First-principles data

Compound & System & Functional & Remark & Mean static electronic polarisability [Å³] \\
\hline
gaseous Ta(NtBu)F3 & name: (tert-butylimido)trifluorotantalum & ωB97M-V without VV10//ωB97X-D3(BJ) & not checked against measurements & 14.4 \\
gaseous CoCp(NH3) & name: ammine(cyclopentadienyl)cobalt & ωB97M-V without VV10//ωB97X-D3(BJ) & not checked against measurements & 13.9 \\
gaseous SnF2Br & name: bromodifluorotin & ωB97M-V without VV10//ωB97X-D3(BJ) & not checked against measurements & 9.10 \\
gaseous SnHI3 & name: hydridotriiodotin & ωB97M-V without VV10//ωB97X-D3(BJ) & not checked against measurements & 21.9 \\
gaseous Ru(CO)5 & name: pentacarbonylruthenium & ωB97M-V without VV10//ωB97X-D3(BJ) & not checked against measurements & 16.6 \\
gaseous AlMe2(OEt) & name: ethoxodimethylaluminium & ωB97M-V without VV10//ωB97X-D3(BJ) & not checked against measurements & 12.0 \\
gaseous GaH2F & name: fluorodihydridogallium & ωB97M-V without VV10//ωB97X-D3(BJ) & not checked against measurements & 4.33 \\
gaseous SnH2Me & name: dihydrido(methyl)tin & ωB97M-V without VV10//ωB97X-D3(BJ) & not checked against measurements & 8.95 \\